formula	space group	system	theory	static electronic refractive index (DFT+DMFT)
Cu2NiMnO4	C2/c	double counting: following, bands: r2scan, kelvin: 600, wavelength: 633	r2SCAN+DMFT at 600 K with no U on the anions, paramagnetic, at long wavelengths	2.54